Calculated properties

formula; symmetry; case; theory; result
Nb4AsP3; C2; +3% uniaxial strain along [010]; PET-OMAD-S (machine-learned potential); "energy relative to the unstrained cell 6.674 meV/atom; uniaxial stress, positive in tension 4.420 GPa"
TiMo3N4; P-6m2; +1% biaxial strain in the (11-20) plane; PET-MAD-S 1.6 (machine-learned potential); "energy relative to the unstrained cell 3.359 meV/atom; mean in-plane stress, positive in tension 5.360 GPa"